1. As2 Au1 Ba2 Li1 (P6̄m2): DFT (PBEsol) (remark: without LO-TO splitting) highest zone-center phonon frequency 350 cm-1
2. Hg2 Pb2 Te7 Zn3 (R3m): PET-OMat-S (machine-learned potential) (remark: without LO-TO splitting) highest zone-center phonon frequency 158 cm-1
3. Al1 In1 N4 Sc2 (C2/m): PET-MAD-S 1.6 (machine-learned potential) (remark: without LO-TO splitting) highest zone-center phonon frequency 689 cm-1
4. Co1 F6 W1 (R3̄), on the lattice of MnWF6: DFT (r2SCAN) (remark: doubtful: it relaxed to a cell whose proportions differ from the given one's by over 8%; without LO-TO splitting) highest zone-center phonon frequency 591 cm-1
5. Ir1 La6 O12 (R3̄), +1.6% uniaxial strain along [0001]: DFT (r2SCAN) (remark: without LO-TO splitting) highest zone-center phonon frequency 663 cm-1
6. Ag2 As1 Cu1 Te4 (I4̄), +2% biaxial strain in the (110) plane: DFT (r2SCAN) (remark: without LO-TO splitting) highest zone-center phonon frequency 189 cm-1
7. Ca2 Ge1 Mg2 Si1 (Pmc2₁), on the lattice of Sr2Mg2SiGe: DFT (PBEsol) (remark: without LO-TO splitting) highest zone-center phonon frequency 252 cm-1
8. Au1 Sb2 Sn1 (Cmmm): HISS (remark: without LO-TO splitting) highest zone-center phonon frequency 138 cm-1
9. La2Zn4AlGa3 (C222): DFT (r2SCAN) (remark: without LO-TO splitting) highest zone-center phonon frequency 263 cm-1
10. As3 Ga5 In1 Sb3 (P3m1): PET-MAD-S 1.6 (machine-learned potential) (remark: without LO-TO splitting) highest zone-center phonon frequency 262 cm-1
11. HfNb2N (P4/nmm), +3% biaxial strain in the (001) plane: PET-MAD-S 1.6 (machine-learned potential) (remark: without LO-TO splitting) highest zone-center phonon frequency 577 cm-1
12. D019 Fe3Sn (P63/mmc), -1% uniaxial strain along [1-100]: DFT (PBEsol) (remark: without LO-TO splitting) highest zone-center phonon frequency 279 cm-1
13. B2 Ba1 O6 Sr1 Zn1 (Cm): MACE-MPA-0 (machine-learned potential) (remark: without LO-TO splitting) highest zone-center phonon frequency 1195 cm-1
14. SrCuSn (P63/mmc): PET-OMAD-S (machine-learned potential) (remark: without LO-TO splitting) highest zone-center phonon frequency 193 cm-1
15. Ga2 Hf2 La1 (I4/mmm): PET-OMat-S (machine-learned potential) (remark: without LO-TO splitting) highest zone-center phonon frequency 205 cm-1
16. SrMgAu2Zn2 (P-3m1): HISS (remark: without LO-TO splitting) highest zone-center phonon frequency 220 cm-1
17. ordered Y₂Mg₀.₅Zn₀.₅ (P4/mmm): SevenNet-0 (machine-learned potential) (remark: without LO-TO splitting) highest zone-center phonon frequency 198 cm-1
18. Ca2Zn3 (Immm): DFT (PBEsol) (remark: without LO-TO splitting) highest zone-center phonon frequency 197 cm-1
19. ZrTiAg (I4mm), +2% uniaxial strain along [100]: hybrid DFT (HSE06) (remark: without LO-TO splitting) highest zone-center phonon frequency 260 cm-1
20. Al2 Pt1 Ru3 Ti2 (P4/mmm): PET-OMAD-S (machine-learned potential) (remark: without LO-TO splitting) highest zone-center phonon frequency 403 cm-1
21. Al6 N8 Si1 Zn1 (P4̄2m): DFT (PBEsol) (remark: without LO-TO splitting) highest zone-center phonon frequency 842 cm-1
22. Zr3MoSi2 (Fmm2): MACE-MPA-0 (machine-learned potential) (remark: without LO-TO splitting) highest zone-center phonon frequency 239 cm-1
23. Ni1 Sb1 Sc2 (Amm2), on the lattice of Sc2NiAs: DFT (r2SCAN) (remark: without LO-TO splitting) highest zone-center phonon frequency 309 cm-1
24. ordered ScSb₀.₂P₀.₈ (Immm): DFT (r2SCAN) (remark: without LO-TO splitting) highest zone-center phonon frequency 340 cm-1